Formula & Symmetry & Theory & Nearest neighbours (C–O) [Å] & Nearest neighbours (Zn–O) [Å] & Nearest neighbours (Sr–O) [Å] \\
\hline
SrZn(CO$_{3}$)$_{2}$ & R$\bar{3}$, No. 148 & r²SCAN & 1.29 & 2.09 & 2.53 \\